Computed values

[HSE06 hybrid DFT] hexagonal Bi₂S₃ (bismuth(III) sulfide) (No. 186): computed minimum direct band gap = 1.23 eV [experiment: Bi2S3 (Pnma): smallest direct gap 1.7 eV (electrodeposited film)]
[HSE06 hybrid DFT] trigonal GeO₅TlV (No. 144): computed VBM–CBM gap = 3.8 eV